C2 Ge1 Si1 in P-6m2 | DFT-HSE06 | computed largest spacing between adjacent energy levels near the Fermi level: 2.298 eV | computed HOMO-LUMO gap: 2.298 eV
Nb1 Ni3 in Pmmn | DFT-PBE | electronic DOS in a window of about ±0.4 eV centered on the Fermi energy: 0.664 states/eV per atom
Cl1 Mg2 P1(11-20) slab in P-6m2, d_slab = 4.5 Å | PBE0@PBE | computed energy band gap: 3.51 eV
C1 Ta1(11-20) slab in P6_3mc, d_slab = 3.4 Å | DFT-PBEsol (remark: doubtful) | work function φ: 3.63 eV; vs measured: C1 Ta1 (Fm-3m): work function 3.8 eV
Pt(001) slab in Fm-3m, d_slab = 7.9 Å | DFT (LDA) | work function φ: 6.06 eV; vs measured: Pt (Fm-3m): work function 5.32 eV (effective work function)
Pd1 Pt3 Si4 in P2_1/m | SevenNet-0 (machine-learned potential) | formation energy: -0.65 eV atom⁻¹
Cd1 Mg2 O4 Zn1(010) slab in Amm2, d_slab = 12.0 Å | DFT-r2SCAN | CBM depth below vacuum: 4.16 eV
HfO2 in Pca21, Zr substituting for Hf, 25% Zr | DFT-PBE | a-axis lattice constant: 5.296 angstrom | length of lattice vector b: 5.077 angstrom | c: 5.107 angstrom | doped-site bond distance d_avg, averaged over the 7 nearest neighbours: 2.178 angstrom | atomic volume change ΔΩ/Ω0: 0.442 %
TiMoS2Te2 in P-6m2 | PBE+D3(BJ) | electronic DOS in a window of about ±0.4 eV centered on the Fermi energy: 0.608 states/eV per atom | spin polarization near the Fermi level: 10.96 % | G_Hill: 25.77 GPa | polycrystalline Young's modulus (Hill): 66.73 GPa | elastic tensor component C11: 120.3 GPa | elastic tensor component C12: 49.53 GPa
InSe in R3m, sheet, 3 layers | optB88-vdW | computed minimum direct band gap: 0.652 eV; vs measured: bulk InSe (rhombohedral, R3m): smallest direct gap 1.35 eV
Hf5VC2N4 in Cm | DFT-PBEsol | a-axis lattice constant: 10.50 angstrom | length of lattice vector b: 3.186 angstrom | c: 8.954 angstrom
Ga1 In1 O4 Zn1 in R3m, neutral antisite In on the Ga sublattice (InGa), 28-atom host supercell, chemical potentials taken from the elemental phases | WC (remark: doubtful: it includes the strain energy of another functional's geometry) | formation energy E_f: 1.58 eV